Calculated properties

compound  case  method  density of states N(E) averaged over approximately E_F ± 0.2 eV [states/eV per atom]
MnP-type PtSi  (010)-oriented surface, 7.2 Å thick layer  DFT (PBEsol)  0.374